Simulation summary

Crystal; System; Functional; Remark; Result
antiparallel bilayer of GaSe-type AlSe on GaSe in AbbA CbbC stacking; stacking notation starts at the bottom, capitals mark anions, common in-plane lattice imposed on the layers; HSE06 on r2SCAN+rVV10 geometries; not checked against measurements; "valence band maximum relative to the vacuum above (at 0.18 of the way from Γ to K) -6.018 eV; share of the valence band maximum on layer 1 from the bottom 61 %; share of the valence band maximum on layer 2 from the bottom 39 %; conduction band minimum relative to the vacuum above (at M) -3.733 eV; share of the conduction band minimum on layer 1 from the bottom 12 %; share of the conduction band minimum on layer 2 from the bottom 88 %"
bilayer of MoSiGeN4 (N-Si-N-Mo-N-Ge-N from the bottom) on MoSi2N4 in AbBcBbA CaAbAaC stacking; stacking notation starts at the bottom, capitals mark anions, common in-plane lattice imposed on the layers; HSE06 on r2SCAN+rVV10 geometries; not checked against measurements; "valence band maximum relative to the vacuum above (at Γ) -6.313 eV; share of the valence band maximum on layer 1 from the bottom 4 %; share of the valence band maximum on layer 2 from the bottom 96 %; conduction band minimum relative to the vacuum above (at K) -4.340 eV; share of the conduction band minimum on layer 1 from the bottom 100 %; share of the conduction band minimum on layer 2 from the bottom 0.00 %"
1L AgLaP2S6 (CuInP2S6 prototype); relaxed from polar initial geometry, dipole pointing downward; r2SCAN+rVV10; "not checked against measurements; another form is lower than the polar one"; "valence band maximum relative to the vacuum above (at M) -6.644 eV; conduction band minimum relative to the vacuum above (at K) -3.948 eV"
HfSSe stacked AbC BaC on a SnS2 layer, its Se side down and S side up (Se-Hf-S); stacking notation starts at the bottom, capitals mark anions, common in-plane lattice imposed on the layers; rev-vdW-DF2 with spin-orbit coupling; not checked against measurements; "valence band maximum relative to the vacuum above (at Γ) -5.793 eV; share of the valence band maximum on layer 1 from the bottom 0.00 %; share of the valence band maximum on layer 2 from the bottom 100 %; conduction band minimum relative to the vacuum above (at M) -5.478 eV; share of the conduction band minimum on layer 1 from the bottom 97 %; share of the conduction band minimum on layer 2 from the bottom 3 %"